At the HSE06 hybrid DFT level, a nearest-neighbor B<sub>Si</sub>–S<sub>O</sub> pair in alpha-quartz SiO<sub>2</sub> [P3<sub>2</sub>21] (charge-state-specific ground-state geometry) (remark: the supercell may bias an open shell's anisotropy; not checked against measurements) shows an algebraically smallest eigenvalue of P<sub>ij</sub>, the elastic dipole tensor, in the 0 charge state (positive if the crystal expands) of -3.8 eV, a second-largest principal component of the elastic dipole tensor for charge state 0 (positive if the defect expands the lattice) of -1.0 eV and a highest principal component of the elastic dipole tensor, P<sub>max</sub> (charge state 0, positive for expansion of the host) of 12.6 eV.

At the r2SCAN meta-GGA level, a nearest-neighbor Be<sub>Ga</sub>–O<sub>N</sub> pair in wurtzite GaN (charge-state-specific ground-state geometry) (remark: not checked against measurements) shows an algebraically smallest eigenvalue of P<sub>ij</sub>, the elastic dipole tensor, in the 0 charge state (positive if the crystal expands) of -9.3 eV, a second-largest principal component of the elastic dipole tensor for charge state 0 (positive if the defect expands the lattice) of -9.3 eV and a highest principal component of the elastic dipole tensor, P<sub>max</sub> (charge state 0, positive for expansion of the host) of -3.7 eV.

According to DD-r2SCAN, a nearest-neighbor Y<sub>Hf</sub>–Y<sub>Hf</sub> pair in o-HfO<sub>2</sub> [Pca2<sub>1</sub>] (charge-state-specific ground-state geometry) (remark: the pair may not be bound; not checked against measurements) has a lowest eigenvalue of the elastic dipole tensor in charge state -2, with the Fermi level at the VBM (positive for lattice expansion) of 16.6 eV, a middle of the three eigenvalues of the elastic dipole P, charge state q = -2, Fermi level pinned at the VBM, P > 0 for expansion of 22.0 eV and an elastic dipole tensor, max. principal value (q = -2, E<sub>F</sub> at VBM, > 0 for expansion) of 29.7 eV.

According to DD-r2SCAN, vanadium at the Si position paired with the H interstitial in 4H-SiC (charge-state-specific ground-state geometry) (remark: not checked against measurements) has a lowest eigenvalue of the elastic dipole tensor in charge state +2, with the Fermi level at the VBM (positive for lattice expansion) of 2.7 eV, a middle of the three eigenvalues of the elastic dipole P, charge state q = +2, Fermi level pinned at the VBM, P > 0 for expansion of 13.2 eV and an elastic dipole tensor, max. principal value (q = +2, E<sub>F</sub> at VBM, > 0 for expansion) of 13.2 eV.

At the r2SCAN meta-GGA level, a nearest-neighbor Si<sub>Al</sub>–Zn<sub>Al</sub> pair in corundum (Al<sub>2</sub>O<sub>3</sub>) (charge-state-specific ground-state geometry) (remark: the pair may not be bound; not checked against measurements) shows a lowest eigenvalue of the elastic dipole tensor in charge state -2, with the Fermi level at the VBM (positive for lattice expansion) of 8.2 eV, a middle of the three eigenvalues of the elastic dipole P, charge state q = -2, Fermi level pinned at the VBM, P > 0 for expansion of 30.4 eV and an elastic dipole tensor, max. principal value (q = -2, E<sub>F</sub> at VBM, > 0 for expansion) of 34.0 eV.

At the DD-r2SCAN level, Pt on Si's site next to interstitial F in diamond cubic Si [Fd-3m] (in its lowest form at each charge) shows an algebraically smallest eigenvalue of P<sub>ij</sub>, the elastic dipole tensor, in the 0 charge state (positive if the crystal expands) of -1.5 eV, a second-largest principal component of the elastic dipole tensor for charge state 0 (positive if the defect expands the lattice) of 3.5 eV and a highest principal component of the elastic dipole tensor, P<sub>max</sub> (charge state 0, positive for expansion of the host) of 18.6 eV.